r²SCAN+rVV10 gives a SnO₂(101)/MoSe₂(0001) stack a work of separation of 0.492 J/m², a shortest distance across of 2.88 Å and an interface dipole of 0.773 eV.

r²SCAN+rVV10 predicts that F-43m ZnTe(100) on P4/nmm SnO(001) has a work of separation of 0.247 J/m², a shortest distance across of 2.86 Å and an interface dipole of 0.948 eV.

HSE06 predicts that BiGaGe10O24 (Cmm2) (carriers: electrons) has an electron mass in HSE06, in the lightest direction of 0.29 mₑ, an electron mass in HSE06, in the heaviest direction of 0.88 mₑ, a density-of-states mass of the electrons in HSE06 of 0.46 mₑ, an assured density-of-states mass of the electrons in HSE06 of 0.46 mₑ, a complexity factor of the electrons in HSE06 of 1 and an assured complexity factor of the electrons in HSE06 of 1.

HSE06 with spin–orbit coupling predicts that ZnTe₀.₆₈₇₅S₀.₃₁₂₅/Mg₀.₀₆₂₅Zn₀.₉₃₇₅Se grown on GaAs(110) has an electron barrier from the first layer into the second of -0.433 eV, a hole barrier from the first layer into the second of 0.934 eV, a calculated first layer's gap of 1.87 eV and a calculated second layer's gap of 2.37 eV.

r²SCAN+rVV10 with HSE06 band edges gives the Li₂O(111)/rhombohedral Al₂O₃(0001) interface a valence offset (film less substrate) of 1.24 eV and a conduction offset (film less substrate) of -0.292 eV.

r²SCAN+rVV10 gives an YScO₃(001)/Co₃O₄(110) stack a work of separation of 2.72 J/m², a shortest distance across of 1.83 Å and an interface dipole of -1.31 eV.

r²SCAN+rVV10 gives Pca21 HfO2(210) on P3221 SiO2(10-10) a shortest distance across of 1.64 Å.

r²SCAN+rVV10 predicts that a NaBr(110)/Nd₂S₃(101) stack, lattice match 2 has a work of separation of 0.532 J/m², a shortest distance across of 2.79 Å and an interface dipole of -0.772 eV.